DFT results

| Compound | System | Theory | Remark | Result |
|---|---|---|---|---|
| a-InGaZnO4 (cooling rate 3 K/ps) | O atom (bonded to 1 In and 2 Ga; 3.22 Å from the defect) at an O vacancy (charge 0; the missing O was bonded to 3 In; nearest metals In at 1.9 Å, In at 2.0 Å, In at 2.1 Å, Zn at 2.9 Å and Ga at 3.4 Å) | r²SCAN | such values missed their lab check; a learned potential made the glass | ¹⁷O quadrupole coupling C_Q (eQV_zz/h) 5.32 MHz; EFG asymmetry parameter η 0.56 |
| am-Ga2O3 | O atom (bonded to 3 Ga; 2.57 Å from the defect) at interstitial H (charge -1; as H on metal; nearest metals Ga at 1.5 Å, Ga at 2.7 Å, Ga at 2.9 Å, Ga at 3.1 Å and Ga at 3.4 Å) | HSE06 on r²SCAN geometries | such values missed their lab check; a learned potential made the glass; usually not the lowest form at this charge | ¹⁷O quadrupole coupling C_Q (eQV_zz/h) 6.09 MHz |
| amorphous In-Ga-O with In:Ga = 1:5 | O atom (bonded to 1 In and 2 Ga; 3.23 Å from the defect) at an O vacancy holding one H (charge -1; as H on metal; the missing O was bonded to 3 Ga; nearest metals Ga at 2.1 Å, Ga at 2.2 Å, Ga at 2.3 Å, Ga at 3.1 Å and Ga at 3.7 Å) | r²SCAN | such values missed their lab check; a learned potential made the glass; metals trap two of the electrons, and in HSE06 such forms are almost never as stable as charge +1; includes a lasting rearrangement of the glass | ¹⁷O quadrupole coupling C_Q (eQV_zz/h) 3.50 MHz; EFG asymmetry parameter η 0.56 |
| amorphous In-Ga oxide (In:Ga = 1:1) | O atom (bonded to 2 In and 1 Ga; to 2 In and 2 Ga without the defect; 3.36 Å from the defect) at interstitial H (charge -1; as a hydroxyl; nearest metals Ga at 2.4 Å, Ga at 2.5 Å, Ga at 2.5 Å, Ga at 2.8 Å and In at 2.9 Å) | LAK on r²SCAN geometries | such values missed their lab check; a learned potential made the glass; it may ionize in a larger cell; metals trap two of the electrons, and in HSE06 such forms are almost never as stable as charge +1; includes a lasting rearrangement of the glass | ¹⁷O quadrupole coupling C_Q (eQV_zz/h) 3.61 MHz |
| amorphous In-Ga-Zn oxide (In:Ga:Zn = 3:1:1) | O atom (bonded to 3 In and 1 Ga; 3.20 Å from the defect) at interstitial H (charge -1; as a hydroxyl; nearest metals Ga at 2.3 Å, In at 2.5 Å, In at 2.5 Å, In at 2.8 Å and Ga at 2.9 Å) | LAK on r²SCAN geometries | such values missed their lab check; a learned potential made the glass; it may ionize in a larger cell; metals trap two of the electrons, and in HSE06 such forms are almost never as stable as charge +1; includes a lasting rearrangement of the glass | ¹⁷O quadrupole coupling C_Q (eQV_zz/h) -3.16 MHz |
| amorphous oxide with a metal composition of In:Ga:Zn = 1:3:2 | O atom (bonded to 2 Ga and 2 Zn; 3.12 Å from the defect) at an O vacancy holding one H (charge +1; as H on metal; the missing O was bonded to 1 In and 3 Ga; nearest metals Ga at 1.6 Å, Ga at 2.3 Å, In at 2.4 Å, Ga at 2.5 Å and Ga at 3.1 Å) | LAK on r²SCAN geometries | such values missed their lab check; a learned potential made the glass | ¹⁷O quadrupole coupling C_Q (eQV_zz/h) 3.74 MHz |
| amorphous oxide with a metal composition of In:Ga:Zn = 4:2:3 | O atom (bonded to 1 In, 1 Ga and 1 Zn at 1.80 to 2.08 Å), pristine, quenched model 2 | r²SCAN | such values missed their lab check; a learned potential made the glass | ¹⁷O quadrupole coupling C_Q (eQV_zz/h) 4.23 MHz; EFG asymmetry parameter η 0.29 |
| amorphous In-Ga-Zn oxide (In:Ga:Zn = 2:1:2) | O atom (bonded to 3 In; 3.22 Å from the defect) at interstitial H (charge +1; as a hydroxyl; nearest metals Ga at 2.3 Å, Ga at 2.3 Å, Zn at 2.7 Å, In at 2.8 Å and Zn at 3.0 Å) | LAK on r²SCAN geometries | such values missed their lab check; a learned potential made the glass; the sign means little, as η is near 1 | ¹⁷O quadrupole coupling C_Q (eQV_zz/h) 3.79 MHz |
| amorphous In-Zn-O with In:Zn = 1:1 | O atom (bonded to 3 In and 1 Zn; 3.70 Å from the defect) at interstitial H (charge +1; as a hydroxyl; nearest metals In at 2.6 Å, In at 2.6 Å, In at 2.7 Å, In at 2.8 Å and In at 2.8 Å) | HSE06 on r²SCAN geometries | such values missed their lab check; a learned potential made the glass; includes a lasting rearrangement of the glass | ¹⁷O quadrupole coupling C_Q (eQV_zz/h) 1.78 MHz |
| amorphous oxide with a metal composition of In:Ga:Zn = 3:1:2 | O atom (bonded to 2 In, 1 Ga and 1 Zn; 2.74 Å from the defect) at an O vacancy (charge 0; the missing O was bonded to 2 In and 1 Ga; nearest metals In at 1.5 Å, In at 1.6 Å, Ga at 2.9 Å, Ga at 3.1 Å and In at 3.4 Å) | HSE06 on r²SCAN geometries | such values missed their lab check; a learned potential made the glass; it may ionize in a larger cell; includes a lasting rearrangement of the glass | ¹⁷O quadrupole coupling C_Q (eQV_zz/h) 2.95 MHz |
| amorphous oxide with a metal composition of In:Ga:Zn = 10:1:1 | O atom (bonded to 3 In; 2.78 Å from the defect) at interstitial H (charge -1; as H on metal; nearest metals In at 1.8 Å, In at 1.8 Å, In at 3.2 Å, In at 3.3 Å and In at 3.5 Å) | r²SCAN | such values missed their lab check; a learned potential made the glass; usually not the lowest form at this charge; includes a lasting rearrangement of the glass | ¹⁷O quadrupole coupling C_Q (eQV_zz/h) 3.52 MHz; EFG asymmetry parameter η 0.83 |
| amorphous Ga-Zn-O with Ga:Zn = 5:1 | O atom (bonded to 3 Ga; 2.86 Å from the defect) at interstitial H (charge -1; as H on metal; nearest metals Ga at 1.6 Å, Ga at 2.1 Å, Ga at 3.0 Å, Ga at 3.1 Å and Zn at 3.3 Å) | HSE06 on r²SCAN geometries | such values missed their lab check; a learned potential made the glass; usually not the lowest form at this charge; includes a lasting rearrangement of the glass | ¹⁷O quadrupole coupling C_Q (eQV_zz/h) 6.31 MHz |
| amorphous In-Ga-Zn oxide (In:Ga:Zn = 5:1:6) | O atom (bonded to 2 In and 1 Zn; 2.79 Å from the defect) at an O vacancy (charge 0; the missing O was bonded to 1 In, 1 Ga and 1 Zn; nearest metals Ga at 1.5 Å, Zn at 1.7 Å, In at 2.4 Å, Zn at 3.2 Å and In at 3.7 Å) | HSE06 on r²SCAN geometries | such values missed their lab check; a learned potential made the glass | ¹⁷O quadrupole coupling C_Q (eQV_zz/h) 5.55 MHz |
| amorphous In-Ga-Zn oxide (In:Ga:Zn = 2:2:1) | O atom (bonded to 3 In; 2.36 Å from the defect) at interstitial H (charge -1; as a hydroxyl; nearest metals In at 2.6 Å, In at 2.6 Å, In at 2.8 Å, Zn at 3.1 Å and In at 3.2 Å) | HSE06 on r²SCAN geometries | such values missed their lab check; a learned potential made the glass; metals trap two of the electrons, and in HSE06 such forms are almost never as stable as charge +1; includes a lasting rearrangement of the glass | ¹⁷O quadrupole coupling C_Q (eQV_zz/h) 4.90 MHz |
| amorphous oxide with a metal composition of In:Ga:Zn = 2:1:1 | O atom (bonded to 3 Ga and 1 Zn; to 2 Ga and 1 Zn without the defect; 2.48 Å from the defect) at an O vacancy holding two H (charge 0; as two H on metals; the missing O was bonded to 1 In, 1 Ga and 2 Zn; nearest metals In at 1.9 Å, Ga at 2.0 Å, Zn at 2.1 Å, Zn at 2.2 Å and Zn at 3.6 Å) | r²SCAN | such values missed their lab check; a learned potential made the glass | ¹⁷O quadrupole coupling C_Q (eQV_zz/h) 3.81 MHz; EFG asymmetry parameter η 0.55 |
| amorphous oxide with a metal composition of In:Ga:Zn = 1:2:1 | O atom (bonded to 2 In and 1 Ga; 2.86 Å from the defect) at an O vacancy (charge +2; the missing O was bonded to 1 In, 1 Ga and 1 Zn; nearest metals Zn at 2.1 Å, Ga at 2.7 Å, In at 2.9 Å, Zn at 3.4 Å and Ga at 3.5 Å) | LAK on r²SCAN geometries | such values missed their lab check; a learned potential made the glass; includes a lasting rearrangement of the glass | ¹⁷O quadrupole coupling C_Q (eQV_zz/h) 4.92 MHz |
| amorphous oxide with a metal composition of In:Ga:Zn = 4:1:1 | O atom (bonded to 3 In; 3.63 Å from the defect) at an O vacancy (charge 0; the missing O was bonded to 4 In; nearest metals In at 1.7 Å, In at 1.9 Å, In at 2.4 Å, In at 2.7 Å and In at 3.5 Å) | HSE06 on r²SCAN geometries | such values missed their lab check; a learned potential made the glass | ¹⁷O quadrupole coupling C_Q (eQV_zz/h) 3.47 MHz |
| amorphous oxide with a metal composition of In:Ga:Zn = 1:1:4 | O atom (bonded to 2 In and 2 Zn at 1.98 to 2.31 Å), pristine, quenched model 3 | HSE06 on r²SCAN geometries | such values missed their lab check; a learned potential made the glass | ¹⁷O quadrupole coupling C_Q (eQV_zz/h) 2.43 MHz |
| amorphous In-Ga-O with In:Ga = 3:1 | O atom (bonded to 2 In and 1 Ga; 3.44 Å from the defect) at an O vacancy (charge 0; the missing O was bonded to 2 In and 1 Ga; nearest metals Ga at 1.6 Å, In at 2.2 Å, In at 2.6 Å, Ga at 3.0 Å and In at 3.6 Å) | HSE06 on r²SCAN geometries | such values missed their lab check; a learned potential made the glass | ¹⁷O quadrupole coupling C_Q (eQV_zz/h) 5.55 MHz |
| amorphous oxide with a metal composition of In:Ga:Zn = 2:3:1 | O atom (bonded to 1 In and 2 Ga; 3.16 Å from the defect) at an O vacancy (charge 0; the missing O was bonded to 2 In, 1 Ga and 1 Zn; nearest metals Ga at 1.6 Å, In at 1.7 Å, Zn at 2.1 Å, In at 2.5 Å and In at 3.5 Å) | r²SCAN | such values missed their lab check; a learned potential made the glass | ¹⁷O quadrupole coupling C_Q (eQV_zz/h) 4.75 MHz; EFG asymmetry parameter η 0.58 |
| amorphous In-Zn oxide (In:Zn = 5:1) | O atom (bonded to 3 In and 1 Zn; 3.88 Å from the defect) at interstitial H (charge +1; as a hydroxyl; nearest metals In at 2.6 Å, In at 2.7 Å, In at 2.9 Å, In at 3.0 Å and In at 3.2 Å) | r²SCAN | such values missed their lab check; a learned potential made the glass | ¹⁷O quadrupole coupling C_Q (eQV_zz/h) -3.42 MHz; EFG asymmetry parameter η 0.41 |
| amorphous In-Ga-Zn oxide (In:Ga:Zn = 1:1:2) | O atom (bonded to 1 In and 3 Zn at 1.91 to 2.13 Å), defect-free, quenched sample 5 | r²SCAN | such values missed their lab check; a learned potential made the glass | ¹⁷O quadrupole coupling C_Q (eQV_zz/h) -2.27 MHz; EFG asymmetry parameter η 0.79 |
| amorphous In-Ga-O with In:Ga = 1:2 | O atom (bonded to 1 In and 2 Ga; 2.60 Å from the defect) at interstitial H (charge +1; as a hydroxyl; nearest metals Ga at 2.4 Å, Ga at 2.5 Å, In at 2.6 Å, In at 2.9 Å and In at 3.1 Å) | r²SCAN | such values missed their lab check; a learned potential made the glass | ¹⁷O quadrupole coupling C_Q (eQV_zz/h) 6.13 MHz; EFG asymmetry parameter η 0.09 |